Computed values

Si2 Ti1 in Cmcm, substitutional Hf on the Ti site (HfTi), rich limits set by the pure elements or spontaneous vacancies, ignoring other compounds by r²SCAN (remark: not checked against measurements) → heat of solution of bulk hafnium at the Ti-rich limit -0.06 eV, heat of solution of bulk hafnium at the Si-rich limit -1.47 eV
Rh_i in amorphous Al2SiO5, charge 0, mean over cells' lowest sites by r2SCAN+rVV10 on r2SCAN geometries (remark: not checked against measurements; a learned potential made the glass) → insertion energy relative to bulk Rh 2.91 eV, E_sol vs. isolated Rh atom -2.88 eV
Ta4N5 in I4/m, Ru on N's site, the lowest of the inequivalent sites, rich limits set by the pure elements or spontaneous vacancies, ignoring other compounds by RPBE on r2SCAN geometries (remark: not checked against measurements) → heat of solution of bulk ruthenium at the Ta-rich limit 1.89 eV, heat of solution of bulk ruthenium at the N-rich limit 3.30 eV
Al2 Pt1 in Fm-3m, substitutional Re on the Al site (ReAl) by optB86b-vdW on r2SCAN geometries (remark: not checked against measurements) → solution energy of Re relative to bulk Re and bulk Al 2.86 eV
Mo1 N1 in Pnma, substitutional Be on the Mo site (BeMo) by PBEsol on r2SCAN geometries (remark: not checked against measurements; the perfect host can distort, which makes this less sure) → solution energy of Be relative to bulk Be and bulk Mo 0.49 eV
Si2 W1 in I4/mmm, substitutional Ge on the Si site (GeSi), rich limits set by the pure elements or spontaneous vacancies, ignoring other compounds by optB86b-vdW on r2SCAN geometries (remark: not checked against measurements; may not be converged with the cell's size) → heat of solution of bulk germanium at the W-rich limit 0.23 eV, heat of solution of bulk germanium at the Si-rich limit 0.69 eV
C1 Hf1 in Fm-3m, substitutional Co on the Hf site (CoHf), rich limits set by the pure elements or spontaneous vacancies, ignoring other compounds by PBEsol on r2SCAN geometries (remark: not checked against measurements) → heat of solution of bulk cobalt at the Hf-rich limit 4.77 eV, heat of solution of bulk cobalt at the C-rich limit 3.55 eV
Al1 Mo3 in Pm-3n, substitutional Ti on the Mo site (TiMo), rich limits set by the pure elements or spontaneous vacancies, ignoring other compounds by RPBE on r2SCAN geometries (remark: not checked against measurements) → heat of solution of bulk titanium at the Mo-rich limit -0.36 eV, heat of solution of bulk titanium at the Al-rich limit -0.66 eV
Sr_i in amorphous HfO2, charge +2, Fermi level at mid-gap, mean over cells' lowest sites by r2SCAN+rVV10 on r2SCAN geometries (remark: not checked against measurements; a learned potential made the glass; the glass settled further in some cells) → insertion energy relative to bulk Sr -3.82 eV, E_sol vs. isolated Sr atom -5.80 eV
Si2 Ta1 in P6222, substitutional Nb on the Ta site (NbTa) by RPBE on r2SCAN geometries (remark: not checked against measurements) → solution energy of Nb relative to bulk Nb and bulk Ta -0.26 eV
N1 Ta1 in P-62m, S at a vacancy trap on the Ta sublattice, the lowest of the inequivalent Ta sites, S next to 1 Ta and 3 N, including the vacancy's formation, S taken from S2 gas, removed Ta referred to the pure element by RPBE on rescaled r2SCAN geometries (remark: not checked against measurements) → energy of solution ΔE_sol (ZPE not included) 4.58 eV, zero-point-corrected dissolution energy (zero-point term from r²SCAN) 4.60 eV
Mo_i in amorphous Y2Si2O7, charge 0, mean over cells' lowest sites by r²SCAN (remark: not checked against measurements; a learned potential made the glass) → insertion energy relative to bulk Mo 3.89 eV, E_sol vs. isolated Mo atom -1.72 eV
IrO2 in P42/mnm, K on Ir's site by PBEsol on r2SCAN geometries (remark: not checked against measurements) → solution energy of K relative to bulk K and bulk Ir 2.40 eV
Re in P63/mmc, interstitial N (N(i)), most stable site, N next to 6 Re, N taken from NH3 with release of H2 by PBEsol on rescaled r2SCAN geometries (remark: the same calculation in r2SCAN missed its lab check on heats of solution) → energy of solution ΔE_sol (ZPE not included) 1.21 eV, zero-point-corrected dissolution energy (zero-point term from r²SCAN) 0.81 eV
W_i in amorphous Ta3N5, charge +2, Fermi level at mid-gap, mean over cells' lowest sites by HSE06 on r2SCAN geometries (remark: not checked against measurements; a learned potential made the glass; charge or spin leaves the guest in some cells; the glass settled further in some cells) → E_sol vs. isolated W atom -10.63 eV
Pd in Fm-3m, bound vacancy–iodine pair, I next to 12 Pd, including the vacancy's formation, I taken from HI with release of H2 by r²SCAN (remark: not checked against measurements; run without spin, though r2SCAN would give the crystal moments) → energy of solution ΔE_sol (ZPE not included) 0.64 eV, ZPE-corrected solution energy 0.64 eV